Calculated properties

compound	symmetry	case	functional	remark	isotropic component of the ⁹¹Zr hyperfine tensor [MHz]
monoclinic zirconia	P2$_1$/c, No. 14	complex formed by Cl replacing O and Ga replacing Zr, charge -1, spin 1/2, on the O site with 3 Zr at a mean 2.09 Å, about C1 symmetry, nucleus: Zr with 6 O at 2.12 to 2.29 Å and 1 Cl at 2.51 Å, with the most spin	DD-PBE0 on HSE06 geometries	hardly checked against measurements for such a metal; this charge is never the stable one; much of the isotropic part may be the PAW potential's error; the isotropic part is numerically unsure by about 3 MHz; the orbital term is left out, and may be large; the isotropic part lacks core polarization	63.7
HZO	Pc, No. 7	complex formed by Si replacing Hf and W replacing Hf, polar orthorhombic phase, Hf and Zr in alternate (001) planes, charge 0, spin 1, about C1 symmetry, nucleus: Zr with 7 O at 2.06 to 2.26 Å, 3.35 Å from the atom with the most spin	PBEsol on HSE06 geometries	hardly checked against measurements for such a metal; the isotropic part is numerically unsure by about 3 MHz; the isotropic part lacks core polarization	-9.91
zirconium silicate	I4$_1$/amd, No. 141	complex formed by P replacing Si and a Zr-site vacancy, charge 0, spin 1/2, about C1 symmetry, nucleus: Zr with 8 O at 2.12 to 2.28 Å, 4.22 Å from the atom with the most spin	DD-PBE0 on HSE06 geometries	this charge is never the stable one; the isotropic part is numerically unsure by about 3 MHz; the isotropic part lacks core polarization	0.76